Simulation summary

crystal & symmetry & case & theory & remark & substitution energy [eV] \\
\hline
Cu2ZnGeTe4 & I-4 & Re substituting for Cu (site 2 of 2), 1 in 8 & r2SCAN meta-GGA & - & 3.16 \\
InSbSe₃ & - & Ti at the In position (TiIn) in a sheet, 1 of 4 replaced & TPSS & doubtful: it includes the strain energy of another functional's geometry & -1.25 \\
A15 Mo₃Al & - & Pb at the Al position (PbAl), 1 of 8 replaced & HSE06 hybrid DFT & doubtful: it includes the strain energy of another functional's geometry & 2.76 \\
delafossite LaCuO₂ & - & Rh at the Cu position (RhCu), 1 of 8 replaced & SevenNet-l3i5 (machine-learned potential) & - & 2.17 \\
Bi₃TaO₇ & #20 & Mo at the Ta position (MoTa), 1 of 4 replaced & SOGGA & doubtful: it includes the strain energy of another functional's geometry & 3.70 \\
BaCo2S3 & Cmcm & Cl substituting for S (4-fold site), 1 in 12 & r2SCAN meta-GGA & - & 0.41 \\
Hf₃Sn₂S₅Se₅ & #156 & In at the Sn position (InSn) (site 2 of 2), 1 of 6 replaced & r2SCAN+rVV10 & - & 0.35 \\
L12 TiIr₃ & - & Y at the Ti position (YTi), 1 of 8 replaced & HSE06 hybrid DFT & doubtful: it includes the strain energy of another functional's geometry & 1.75 \\
A15 Nb₃Rh & - & Mn at the Nb position (MnNb), 1 of 24 replaced & r2SCAN+rVV10 & doubtful: it includes the strain energy of another functional's geometry & 0.37 \\
LaVO4 & P21/c & As substituting for O (site 1 of 4), 1 in 16 & DFT-LDA & doubtful: it includes the strain energy of another functional's geometry & 7.04 \\
Pt & #139 & substitutional Au impurity (AuPt), 1 of 32 replaced & HSE06 hybrid DFT & doubtful: it includes the strain energy of another functional's geometry & 0.45 \\
CaZr₂Pd₉ & #123 & Mo at the Zr position (MoZr), 1 of 4 replaced & PET-OMAD-S (machine-learned potential) & - & 3.48 \\